Computed values

triclinic CsB3S5 in P1 | DD-r²SCANH | calculated minimum direct band gap: 4.508 eV